At the PBEsol level, a neutral Pd vacancy in MnP-type PdSi [Pnma] (32-atom cell) shows an average nearest-neighbor outward relaxation at the defect site of -0.088 Å and a displacement d_max of the most displaced host atom of 0.194 Å.
At the PW91 level, the (110) surface of B2 NiAl [Pm-3m] (10.1 Å film) (remark: doubtful: it includes the strain energy of another functional's geometry) shows a surface energy per unit area of 1.48 J m-2.